At the PBE level, CuIn5S4Se4 (space group Cmm2) shows a unit-cell edge length a of 8.068 Å, a lattice parameter b of 8.306 Å and a unit-cell edge length c of 11.48 Å.
At the HSE06@PBE level, SnZnSe2 (space group R3m) shows a theoretical smallest valence-to-conduction band gap at the same k-point of 0.873 eV.
At the PBE+D3 level, Sb₄SeS₃I₄ (space group #6) shows a theoretical electronic band gap of 1.32 eV.
At the PBEsol level, CaHF (110) (space group #216) (7.6 Å film) shows a VBM depth below vacuum of 4.90 eV.